We ran PBEsol+SOC on TaTi2Co9 [P-3m1, no. 164] (remark: doubtful: it includes the strain energy of another functional's geometry) and found that its ΔE_mix vs. Pm-3m TiCo3 and Pm-3m TaCo3 is -8.929 meV atom⁻¹.